DFT results

| Compound | Symmetry | Case | Theory | Remark | Result |
|---|---|---|---|---|---|
| FeMnCuTe3 | P2_1/m | - | r²SCAN+rVV10 | - | exfoliation energy 20.5 meV/Å²; exfoliation energy 72 meV/atom; layer states at Fermi level 0.43 per eV per atom; layer work function 4.94 eV; layer net moment 0.68 μB per formula unit |
| FeAsS | P21/c | Fe vacancy, in the growth that favours it most | r²SCAN with HSE06 band edges | further charges may be stable | formation energy with Fermi level at valence band top (charge -4) 8.31 eV |
| MgF2(100) surface | Pa-3 | outermost layer F, subsurface Mg, from the bulk band edges | r²SCAN | - | ionization energy 9.85 eV |
| InPdAu2(001) surface | P4/mmm | outermost layer 2 Au, subsurface PdIn and, on the other side, outermost layer PdIn, subsurface 2 Au | r²SCAN | - | mean surface energy 1.03 J/m²; mean tensile surface stress averaged over directions 2.6 N/m |